Q: What does rev-vdW-DF2//r²SCAN+rVV10 give for the reaction O-SiPh(OMe)2* + H2O → O-Si(OH)(OMe)2* + C6H6 (co-reactant's ligand exchange; following O-H* + SiPh(OMe)3 → O-SiPh(OMe)2* + MeOH; the grafted Si is bonded to one O of the surface) on low-cristobalite SiO₂(101) with 4.9 single silanol groups per square nanometre (1.63 nm² simulation cell) (remark: r2SCAN+rVV10 missed its lab check on barriers)?
A: The activation barrier (from the adsorbed state) is 2.02 eV, the transition-state energy (relative to the separated reactants) is 1.35 eV and the reverse barrier (from the adsorbed products) is 2.44 eV.

Q: What does LAK on r²SCAN geometries give for an O atom (bonded to 1 In, 1 Ga and 1 Zn; to 2 In, 1 Ga and 1 Zn without the defect; 2.79 Å from the defect) at an O vacancy holding one H (charge -1; as H on metal; the missing O was bonded to 3 In; nearest metals In at 1.6 Å, In at 1.9 Å, In at 2.1 Å, Zn at 3.0 Å and Zn at 3.3 Å) in amorphous InGaZnO4 of low density (4.75 g/cm³) (remark: such values missed their lab check; a learned potential made the glass; it may ionize in a larger cell; metals trap two of the electrons, and in HSE06 such forms are almost never as stable as charge +1)?
A: The quadrupole coupling C_Q of ¹⁷O is 4.04 MHz.